| Compound | Symmetry | Theory | Formation energy from the elements [eV per atom] |
|---|---|---|---|
| Mn3NpO6F2 | C2/m | r2SCAN+U | -2.48 |
| NiAgAs2 | P-3m1 | r²SCAN | -0.10 |
| PtAuIn | Pmc21 | r²SCAN | -0.36 |
| Y4SbTe7 | P-4m2 | r2SCAN+rVV10 | -1.36 |